DFT results

Crystal & Case & Method & Remark & Desorption energy of the gaseous product [eV] \\
\hline
amorphous SiO2 with 2.1 OSiMe3 and 2.1 OH per nm² & etch step (*O)3Si(OSi(CH3)3) + HF(g) + NH3(g) → (*O)2SiF(OSi(CH3)3) + *OH + NH3(g) (HF breaking the Si-O back bond, with NH3 as the proton's relay), at the Si that starts bonded to O at 1.59, O at 1.61, O at 1.65 and O at 1.65 Å, whose 1.61 Å bond breaks, 1.45 nm² cell & RPBE//r²SCAN+rVV10 & not checked against measurements; a better way to the gas may need less; one patch of a glass that a learned potential made; one site of one small amorphous model & 0.26 \\